DFT results

tetragonal Y5Ir2Si (space group I4/mcm) by r²SCAN -> volume 24.0 A^3/atom
tetragonal Mo7Re4RuAl2 (space group P4/mmm), spin-orbit: if heavy by the Boltzmann equation for a metal (on r2SCAN's electron-phonon coupling, with PBEsol's spin-orbit correction) -> resistivity due to phonon scattering at 300 K, calculated with the r2SCAN functional and any correction for spin-orbit interaction 36.02 uOhm cm, smallest principal value of the phonon-limited resistivity tensor at 300 K 25.35 uOhm cm, resistivity anisotropy ρ_max/ρ_min 8.98, electron λ_mfp (300 K, r2SCAN, any SOC correction applied) 6.2 nm, τ_Drude (300 K, r2SCAN, SOC-corrected where applicable) 10.8 fs, r2SCAN square-wire resistivity ρ (w = 8 nm, T = 300 K, any SOC correction included) 37.0 uOhm cm
cubic Rb2Zn3Sn2Sb6 (space group I-43m), temperature: 600, bands: hse06, carriers: holes, doping: 19 by r2SCAN's bands fitted to HSE06's (with spin-orbit coupling) -> SOC-included HSE06 gap of the input bands 0.86 eV
orthorhombic TiPdPb (space group Pnma), (101)-oriented surface by GGA-PBEsol -> E_vac − E_F 4.14 eV
trigonal bismuth pyrotitanate (space group P32), gap: own, wavelength: 589, thickness: 500 by r2SCAN with independent particles and r2SCANh's gap -> polarization-dependent absorption edge shift 0.00 eV, α at λ = 589 nm 0.00 per μm, maximum theoretical power conversion efficiency (PCE) of a solar absorber layer 500 nm thick 0.4 %, independent-particle electronic dielectric constant 5.95, ν_d 15.2
trigonal Y2NBr2 (space group P-3m1) by r²SCAN -> net magnetization 0.00 μB per atom
monoclinic Pb2SnTa4O13 (space group Cm) by GGA-PBEsol -> calculated E_g 2.57 eV
orthorhombic Na2AgBi (space group Cmcm), temperature: 300 by r2SCAN+rVV10 -> lattice contribution to the thermal conductivity at 300 K, maximized over direction (Boltzmann equation, r2SCAN functional) 1.56 W m⁻¹ K⁻¹, isotope-pure κ_ph at T = 300 K, averaged over directions (BTE, r2SCAN) 1.18 W m⁻¹ K⁻¹, four-phonon contribution to the total scattering rate of heat-carrying phonons at 300 K (BTE, r2SCAN) 14.6 %, mean free path above which phonons carry half of the heat at 300 K (Boltzmann transport, r²SCAN) 24.1 nm, phononic thermal conductivity κ_ph parallel to the crystallographic a axis at 300 K from the BTE at the r2SCAN level 0.97 W m⁻¹ K⁻¹, κ_L along b at 300 K (r2SCAN, phonon BTE) 1.01 W m⁻¹ K⁻¹